We ran r²SCAN on the recoil ejection of C from the surface of freely suspended single-layer graphene (kick along the outward normal to the C atom, which has 3 C-C bonds to the surface and is outermost, 3.91 nm² cell at 0 K) and found that its average C–C bond distance to the substrate before the kick is 1.42 Å, its q(C) of the kicked atom (Bader partitioning, before recoil) is -0.01 e and its mean Bader charge on the bonded C neighbors before the kick is 0.00 e.